Simulation summary

## K₃NO₄ [Pnma, orthorhombic]
DFT (r2SCAN) results
centre of the most intense infrared absorption band: 904 1/cm
infrared intensity I_IR of the strongest IR-active phonon: 652 km/mol
IR intensity summed over all modes: 2960 km/mol
highest longitudinal-optic (LO) polar mode frequency: 972 1/cm

## SrCaCr2O8 [I-4m2]
DFT (r2SCAN) results
rms thermal displacement of O atoms parallel to c at 298 K: 0.106 Å
√⟨u_⊥c²⟩ of O at 298 K: 0.138 Å

## strontium magnesium ruthenium oxide Sr₆MgRu₂O₁₂ [C2/m, monoclinic]
hybrid DFT (HSE06) results
clamped-ion dielectric permittivity ε(∞): 4.65
refractive index n: 2.16
birefringence: 0.112
normal-incidence reflectivity from ε_∞: 0.134
high-frequency polarizability α_∞: 37.8 Å³ per formula unit

## SnSO4 [P-1], electrons
HSE06+SOC results
(PF/τ)_max (300 K): 7.5 ×10¹⁰ W/(m K² s)
(PF/τ)_max (600 K): 24 ×10¹⁰ W/(m K² s)
(PF/τ)_max (900 K): 41 ×10¹⁰ W/(m K² s)

## BeCdSn2As4 [I-4]
HSE06+SOC results
thermopower S (undoped, a direction, 600 K): -411 uV/K
thermopower S (undoped, a direction, 900 K): -265 uV/K
S_c (undoped, 600 K): -351 uV/K
S_c (undoped, 900 K): -141 uV/K

## Li2Ta4O11 [R-3c], holes
r²SCAN+SOC results
(PF/τ)_max (300 K): 7.2 ×10¹⁰ W/(m K² s)
(PF/τ)_max (600 K): 17 ×10¹⁰ W/(m K² s)
(PF/τ)_max (900 K): 21 ×10¹⁰ W/(m K² s)

## YOS [Cmce]
DFT (r2SCAN) results
clamped-ion dielectric permittivity ε(∞): 5.51
phonon contribution to the static permittivity: 8.73
refractive index n: 2.35
birefringence: 0.361
normal-incidence reflectivity from ε_∞: 0.162
high-frequency polarizability α_∞: 7.14 Å³ per formula unit

## iron palladium platinum oxide FePdPt₂O₆ [Cmmm, orthorhombic]
r²SCAN+U results
rms displacement u_rms of Fe along [100] at T = 298 K: 0.093 Å
r.m.s. amplitude of vibration of iron parallel to the b axis at 298 K: 0.074 Å
rms thermal displacement of Fe atoms parallel to c at 298 K: 0.072 Å
rms displacement u_rms of Pd along [100] at T = 298 K: 0.053 Å
r.m.s. amplitude of vibration of palladium parallel to the b axis at 298 K: 0.052 Å
rms thermal displacement of Pd atoms parallel to c at 298 K: 0.062 Å

## La3Ga5ZrO14 [P321]
DFT (r2SCAN) results
powder SHG coefficient: 1.42 pm/V
d_max for E(2ω) ∥ E(ω): 2.05 pm/V
Miller's delta: 0.060 pm/V

## Tm-Cu-Sn compound TmCuSn [P6₃/mmc, hexagonal], hole transport
r²SCAN+SOC results
remark: The undoped crystal's own electrons and holes change the coefficient by 10 μV/K or more up to 10²¹ per cm³ at 300 K, up to 10²¹ at 600 K and up to 10²¹ at 900 K, and the second set's often at heavier doping and lower temperature too. Those values, of which some even have their sign reversed, hang on the overlap, and on giving electrons and holes the same relaxation time. r2SCAN can close a real gap. In the DFT code and without spin-orbit coupling, HSE06 gives these bands no gap
S at carrier concentration 1e+18 cm⁻³ and T = 600 K: -4 uV/K
S at carrier concentration 1e+19 cm⁻³ and T = 600 K: -4 uV/K
S at carrier concentration 1e+20 cm⁻³ and T = 600 K: -4 uV/K
S at carrier concentration 1e+21 cm⁻³ and T = 600 K: -3 uV/K

## lanthanum zinc aluminum sulfide La₃ZnAlS₇ [P6₃, hexagonal], T = 600 K
DFT (r2SCAN) results
frequency below which phonons contribute 50% of κ_L in 100 nm grains: 40 1/cm
frequency below which phonons contribute 90% of κ_L in 100 nm grains: 112 1/cm

## ullmannite-type BiIrTe
HSE06+SOC results
intrinsic carrier concentration at 600 K: 3.1e+16 per cm³
intrinsic carrier concentration at 900 K: 1.1e+18 per cm³

## Cu₂ZnSiTe₂Se₂ [C2, monoclinic]
DFT (r2SCAN) results
remark: signs depend on the cell's orientation
piezoelectric strain coefficient d34: 1.2 pC/N
piezoelectric strain coefficient d36: 0.8 pC/N

## BaY2O4 [Cmcm], holes
HSE06+SOC results
S at carrier concentration 1e+18 cm⁻³ and T = 300 K: 743 uV/K
S at carrier concentration 1e+19 cm⁻³ and T = 300 K: 545 uV/K
S at carrier concentration 1e+20 cm⁻³ and T = 300 K: 349 uV/K
S at carrier concentration 1e+21 cm⁻³ and T = 300 K: 168 uV/K

## niobium ruthenium boride Nb₇Ru₆B₈ [P6/m, hexagonal]
DFT (r2SCAN) results
vibrational contribution to the free energy at 50 K: 62 meV per atom
vibrational contribution to the free energy at 100 K: 61 meV per atom
vibrational contribution to the free energy at 200 K: 52 meV per atom
vibrational contribution to the free energy at 298 K: 36 meV per atom
vibrational contribution to the free energy at 600 K: -52 meV per atom
vibrational contribution to the free energy at 1000 K: -224 meV per atom

## Ba₃Sb₂O [Pbam, orthorhombic]
r²SCAN+SOC results
remark: The undoped crystal's own electrons and holes change the coefficient by 10 μV/K or more up to 10¹⁸ per cm³ at 600 K and up to 10¹⁹ at 900 K, and the second set's often at heavier doping and lower temperature too. Those values, of which some even have their sign reversed, hang on the gap, and on giving electrons and holes the same relaxation time. r2SCAN usually makes a gap too narrow. HSE06 gives these bands a gap of 0.90 eV
intrinsic carrier concentration at 300 K: 2.2e+14 per cm³
intrinsic carrier concentration at 600 K: 3.7e+17 per cm³
intrinsic carrier concentration at 900 K: 6.1e+18 per cm³

## Gd₂Ge₂O₇ [P1, triclinic]
DFT (r2SCAN) results
ΔH_f: -2.77 eV atom⁻¹

## hafnium zirconium nitride HfZr₂N₃ [P-3m1, trigonal]
DFT (r2SCAN) results
NN Hf–N separation: 2.25 Å
NN Zr–N separation: 2.28 Å

## NiAs-type AuSn
DFT (r2SCAN) results
remark: without LO-TO splitting
ω_max(Γ): 155 1/cm

## Zn₅Te₄S [Imm2, orthorhombic]
r²SCAN+rVV10 results
mean Zn on-site force constant: 92 N/m
mean Te on-site force constant: 133 N/m
mean S on-site force constant: 124 N/m

## Cu2CdSiTeS3 [Cm]
DFT (r2SCAN) results
Si rms vibrational amplitude per axis at 0 K: 4.8 pm
Si rms vibrational amplitude per axis at 300 K: 8.8 pm
S rms vibrational amplitude per axis at 0 K: 5.1 pm
S rms vibrational amplitude per axis at 300 K: 9.9 pm
Cu rms vibrational amplitude per axis at 0 K: 5.5 pm
Cu rms vibrational amplitude per axis at 300 K: 13.5 pm

## bismuth tin selenide Bi₂Sn₃Se₆ [R-3m, rhombohedral], hole transport
HSE06+SOC results
S at carrier concentration 1e+18 cm⁻³ and T = 900 K: 97 uV/K
S at carrier concentration 1e+19 cm⁻³ and T = 900 K: 111 uV/K
S at carrier concentration 1e+20 cm⁻³ and T = 900 K: 184 uV/K
S at carrier concentration 1e+21 cm⁻³ and T = 900 K: 90 uV/K

## HgCd2Te2Se [Cmc21]
r²SCAN+rVV10 results
mean Hg on-site force constant: 63 N/m
mean Cd on-site force constant: 79 N/m
mean Te on-site force constant: 105 N/m
mean Se on-site force constant: 109 N/m

## Rb₄CdV₅O₁₅Cl [P4, tetragonal]
DFT (r2SCAN) results
remark: without LO-TO splitting
ω_max(Γ): 1038 1/cm

## BiIn2Te4 [P4/nnc]
HSE06+SOC results
intrinsic carrier concentration at 600 K: 3.7e+15 per cm³
intrinsic carrier concentration at 900 K: 2.8e+17 per cm³

## LiNbO3-type ZnGeO₃
hybrid DFT (HSE06) results
clamped-ion dielectric permittivity ε(∞): 4.05
refractive index n: 2.01
birefringence: 0.025
normal-incidence reflectivity from ε_∞: 0.113
high-frequency polarizability α_∞: 5.71 Å³ per formula unit

## Nb-Co-Bi compound Nb₄Co₅Bi₅ [I-4, tetragonal], T = 600 K
DFT (r2SCAN) results
phonon frequency below which 50% of the heat is carried: 44 1/cm
phonon frequency below which 90% of the heat is carried: 99 1/cm

## gallogermanate iodide sodalite (Na₄Ga₃Ge₃O₁₂I), T = 600 K
DFT (r2SCAN) results
κ_lat: 1.4 W/(m K)
lattice thermal conductivity without isotope scattering: 1.4 W/(m K)
κ_L at 100 nm grain size: 1.1 W/(m K)
lattice thermal diffusivity α_L: 0.61 mm²/s
C_V/V: 2.21 MJ/(m³ K)
specific-heat-weighted anharmonic phonon linewidth in percent of frequency: 6.4

## tantalum cobalt boride TaCo₂B₄ [Immm, orthorhombic]
DFT (r2SCAN) results
remark: without LO-TO splitting
ω_max(Γ): 822 1/cm

## barium mercury oxide BaHgO₂ [R-3m, rhombohedral]
DFT (r2SCAN) results
remark: without LO-TO splitting
ω_max(Γ): 643 1/cm

## TiO2(B) [C2/m]
DFT (r2SCAN) results
average phonon frequency of the Ti atoms: 322 1/cm
average phonon frequency of the O atoms: 431 1/cm

## YPS₄ [P-1, triclinic], T = 600 K
r²SCAN+rVV10 results
frequency below which phonons contribute 50% of κ_L in 100 nm grains: 41 1/cm
frequency below which phonons contribute 90% of κ_L in 100 nm grains: 161 1/cm